Computed values

formula	functional	remark	result
Ti(0001)/CsS(011) interface	r2SCAN+rVV10	this method failed a lab check: work of separation	work per unit area to separate the interface into two free surfaces 1.95 J m⁻²
ScB$_2$(10$\bar{1}$1)/ZnWO$_4$(010)	r2SCAN+rVV10 with HSE06 band edges	this method failed a lab check: a barrier's change between two metals on one substrate	n-type Schottky barrier height 0.188 eV; p-type Schottky barrier height 4.16 eV